Compound, Symmetry, Theory, Calculated widest gap near the Fermi level [eV], Calculated gap between filled and empty levels [eV]
Rb3NbSe3Te, "R3m, #160", hybrid DFT (HSE06), 2.605, 2.605